Computed values

Calculations on CaZn10Ga2 in Fmmm, #69 with DFT (r2SCAN) yield an average net Bader charge per Ca atom of 1.34 e, an average net Bader charge per Zn atom of -0.08 e and an average net Bader charge per Ga atom of -0.26 e.

Calculations on K4Re2OCl10 in I4/mmm, #139 with r2SCAN+rVV10 yield an average net Bader charge per K atom of 0.88 e, an average net Bader charge per Re atom of 1.90 e, an average net Bader charge per O atom of -1.02 e and an average net Bader charge per Cl atom of -0.63 e.